First-principles data

Q: What does optB86b-vdW on r2SCAN geometries give for Sb migration by the vacancy mechanism in TiSi2 (space group Fddd) (on Si's site, paired with a vacancy of Si, axes a < b < c) (remark: the same calculation in r2SCAN missed its lab check)?
A: The diffusion activation energy at constant vacancy concentration is 0.39 eV.

Q: What does r2SCAN give for a Ga atom (bonded to 5 O and 1 H; to 5 O without the defect; 2.11 Å from the defect) at an O vacancy with one H 4.3 Å away (charge +1; as H on metal; the missing O was bonded to 1 In and 2 Ga; the metals nearest to the vacant site are Ga at 1.9 Å, In at 2.0 Å, Ga at 2.3 Å, In at 2.9 Å and Ga at 3.5 Å) in amorphous In-Ga oxide (In:Ga = 1:2) (remark: not checked against measurements; a learned potential made the glass; without the cell's charged background, about 0.2 eV higher per unit of positive charge; with the core hole its sign may differ)?
A: The initial-state Ga 1s core-level shift (CLS) from the mean Ga binding energy in the defect-free film is 0.29 eV and the initial-state gallium 1s core-electron binding energy minus that of the same atom without the defect is 0.06 eV.

Q: What does vdW-DF2 give for SiH2(NEt2)2 adsorbed on bare Pt(111) (non-dissociative adsorption, θ = 0.60 nm⁻²) (remark: the same calculation in r2SCAN+rVV10 missed its lab check; at best metastable, as a reacted form is lower in r2SCAN+rVV10)?
A: The adsorption energy (negative if bound) is -1.04 eV.

Task: estimate the HISS result for the V_In–Ga_Zn center in indium gallium zinc oxide (InGaZnO₄) (space group #10) (cation-ordered structure, In site coordinated by 6 O, average distance 2.19 Å, total magnetic moment 1 μB for q = -1 and 0 μB for q = -2) (remark: from an extrapolated curve; such barriers missed their lab check, and real ones can be far lower).
Answer: Eb,p (classical, CC diagram, q = -2 before capture) 0.08 eV

Q: What does r2SCAN give for a Zn atom (bonded to 4 O; 3.65 Å from the defect) at interstitial H (charge +1; as a hydroxyl; nearest metals Ga at 2.5 Å, Ga at 2.6 Å, Ga at 3.1 Å, Ga at 3.4 Å and Ga at 3.5 Å) in amorphous Ga-Zn oxide (Ga:Zn = 5:1) (remark: such values missed their lab check; a learned potential made the glass)?
A: The nuclear quadrupole coupling constant C_Q of ⁶⁷Zn is 30.9 MHz and the EFG asymmetry parameter η is 0.24.

Task: estimate the r2SCAN+rVV10//rev-vdW-DF2 result for the reaction Ir(cod)Cp(g) + 2 chd(g) → Ir(s) + 3 C6H6(g) + 7/2 C2H2(g) + 4 H2(g) (chd: 1,3-cyclohexadiene, cod: 1,5-cyclooctadiene) (remark: this method missed its lab check, putting depositions too far uphill).
Answer: reaction energy (electronic) 8.15 eV, free energy change of the reaction at 200 °C, 1 bar of each gas 1.73 eV, free energy change of the reaction at 300 °C, 1 bar of each gas 0.64 eV and free energy change of the reaction at 400 °C, 1 bar of each gas -0.47 eV

Q: What does r2SCAN+rVV10//rev-vdW-DF2 give for AlH(CH3) adsorbed on Al/Co-terminated CoAl(110) precovered with 3.3 PF3 per nm² (0.91 nm² cell) (remark: the same calculation in rev-vdW-DF2 missed its lab check on clean surfaces; a bond is so stretched that an adsorbate may be little more than its pieces; the slab's lower magnetic state isn't used)?
A: The formation energy referenced to solid aluminum and CH₄ gas is -1.86 eV and the adsorption energy relative to that on the clean surface (positive = destabilized) is -0.09 eV.

Q: What does DD-r2SCAN give for the V_Zr–V_O center in ordered Hf₀.₅Zr₀.₅O₂ (space group #7) (O position, neighbour shell 2 Hf + 1 Zr averaging 2.11 Å, spin moment 1 μB at q = +1, 0 μB at q = 0, metastable at q = 0) (remark: the host also self-traps holes; such values missed their lab check)?
A: The vertical emission energy for recombination of a valence band hole with the defect in charge state 0 is 0.34 eV and the E_abs for hole photoemission to the valence band from q = +1 (vertical) is 3.55 eV.

Q: What does r2SCAN with a full core hole give for an O atom (neighbours Ga at 1.87 Å (which has 4 O), Zn at 1.99 Å (4 O), Zn at 2.02 Å (4 O), Zn at 2.26 Å (3 O); 3.45 Å from the defect) at an O vacancy (charge 0; the missing O was bonded to 4 Zn; nearest metals Zn at 1.6 Å, Zn at 1.8 Å, Zn at 1.8 Å, Zn at 2.9 Å and Zn at 3.1 Å) in amorphous In-Ga-Zn oxide (In:Ga:Zn = 1:3:6) (1 eV broadening, energy scale calibrated to ZnO's measured peak) (remark: not checked against measurements; a learned potential made the glass)?
A: The maximum cross section σ_max of the sole O K-edge absorption peak is 1.21 Mb.

Task: estimate the dielectric-dependent range-separated hybrid r2SCAN result for Pd adatom on a freestanding GaS monolayer (remark: such values missed their lab check).
Answer: (+/0) level relative to the valence band maximum 1.10 eV, (+/0) level's depth below the conduction band minimum 3.19 eV and ε(+1/0) vs. vacuum -6.24 eV

Q: What does ωB97X-D3(BJ) give for the encounter complex in the gas-phase protolytic reaction of MoO₂(CH₃O)Cl with CH₃OH yielding MoO₂(CH₃O)₂ and HCl (S = 0)?
A: The molybdenum–chlorine distance for the bond that the reaction cleaves is 2.34 Å, the Mayer bond index of the Mo-Cl bond that the reaction cleaves is 0.86, the hydrogen–oxygen distance for the bond that the reaction cleaves is 0.97 Å, the Mayer bond index of the H-O bond that the reaction cleaves is 0.94, the molybdenum–oxygen distance for the bond that the reaction forms is 2.30 Å and the MBO(Mo–O) for the bond formed during the reaction is 0.30.

Task: estimate the r2SCAN with HSE06 band edges + a polaron self-interaction correction result for Sr_Sc in ordered Sc₀.₁₂₅Al₀.₈₇₅N (space group #8) (ordered alloy, under the most favorable growth conditions for the defect, Δμ_Sr = -0.75 eV and Δμ_Sc = -3.33 eV relative to the elemental phases) (remark: the host itself is unstable; the chemical potentials are unsure; not converged with the cell's size; not checked against measurements).
Answer: formation energy in the 0 charge state with the Fermi level at the valence band maximum 3.41 eV

Q: What does LDA on r2SCAN+rVV10 geometries give for a shorted capacitor of polar (Pca21) Hf0.5Zr0.5O2 (001) between Mo(110) electrodes (8 cation planes thick, ordered alloy, bcc Mo strained to fit the film, abrupt single-domain model, polarization counted from cubic fluorite, polarized from bottom to top, with one added H atom between cation planes 7 and 8 from the bottom, one per 79 Å², neutral cell) (remark: not checked against measurements)?
A: The formation energy of the added H, relative to H₂ at 0 K, uncorrected is -0.06 eV.

Task: estimate the HSE06 result for interstitial Cr in Si2N2O (space group Cmc21) (in the lowest form on its migration path) (remark: a rival form or path lies close; not checked against measurements).
Answer: charge-state +2 relaxation volume, Fermi level pinned to the valence band edge -6.8 Å^3 and relaxation volume in charge state +2 with the Fermi level at the conduction band minimum 11.7 Å^3

Q: What does HSE06-D3(BJ)//r2SCAN+rVV10 give for the etch step (*O)2SiF2 + HF(g) + H2O(g) → (*O)SiF3 + *OH + H2O(g) (HF breaking the Si-O back bond, with H2O as the proton's relay; once the site has reacted with 1 HF) on non-crystalline SiO₂ with free OH at an areal density of 1.4 nm⁻² (Si site with initial bond lengths Si-F 1.58, 1.58 Å and Si-O 1.59, 1.61 Å, breaking the 1.61 Å bond, 1.45 nm² cell) (remark: one patch of a glass that a learned potential made; one site of one small amorphous model; other bonds change too; the surface is metastable, as it has a lower form)?
A: The calculated HOMO–LUMO gap of the thin slab after the step (including surface states, any gaseous product removed) is 6.81 eV, the top of the slab's occupied states relative to vacuum at the end of the step, with any evolved gas removed is -8.49 eV and the lowest unoccupied orbital energy ε_LUMO of the slab relative to E_vac (post-step, any volatile product removed) is -1.68 eV.

Task: estimate the PBEsol result for the band of the O-H stretch of weakly hydrogen-bonded OH bonded to three La (the higher in wavenumber of 2 such; 2 modes per cell) at the reacting site before the step O-H* + HfCl4 → O-HfCl3* + HCl on La₂O₃(0001) (hexagonal, hydroxylated, 10.0 OH/nm²) (1.2 nm² surface cell) (remark: not checked against measurements; one of several forms of this termination).
Answer: IIR per cell (E ⊥ surface) 13 km/mol